Task: estimate the PBEsol result for CrPd4(001) (space group I4/m) (7.7 Å thick) (remark: not the ground state).
Answer: total magnetic moment per atom 0.66 Bohr magnetons per atom

Task: estimate the MS1 result for InCrS3 (space group Cmc2_1).
Answer: total magnetic moment per atom 0.60 Bohr magnetons per atom

Task: estimate the PBEsol result for a film, in (100) orientation, of CeCoGe3 (≈11 Å thick, Ce → Y substitution at the outermost Ce sites).
Answer: total magnetic moment per atom 0.04 Bohr magnetons per atom

Q: What does HISS give for Co3Ag2Cu2(100) (space group I4mm) (6.6 Å thick)?
A: The total magnetic moment per atom is 0.83 Bohr magnetons per atom.

Task: estimate the MS-PBEl result for MoGaO4 (space group I4_1md).
Answer: total magnetic moment per atom 0.17 Bohr magnetons per atom

Q: What does HSE06 give for GdPd4In (space group F-43m)?
A: The total magnetic moment per atom is 1.18 Bohr magnetons per atom.

Task: estimate the BEEF-vdW result for FeCoPt2(100) (space group I4/mmm) (7.5 Å thick).
Answer: total magnetic moment per atom 1.43 Bohr magnetons per atom

Task: estimate the PBEsol result for ZrMn2B2(100) (space group I4/mmm) (10.1 Å thick).
Answer: total magnetic moment per atom 0.54 Bohr magnetons per atom

Q: What does HSE06 give for TiAg2Ga (space group P4/mmm)?
A: The total magnetic moment per atom is 0.32 Bohr magnetons per atom.

Q: What does HSE06 give for Fe4Ni5(100) (space group I4/mmm) (11.3 Å thick)?
A: The total magnetic moment per atom is 1.84 Bohr magnetons per atom.

Q: What does LDA give for Ti2FeAl3(10-10) (space group P6_3/mmc) (13.1 Å thick)?
A: The total magnetic moment per atom is 0.02 Bohr magnetons per atom.

Q: What does HSE06 give for Mn5Fe2Ni3(110) (space group Cmmm) (9.3 Å thick)?
A: The total magnetic moment per atom is 2.75 Bohr magnetons per atom.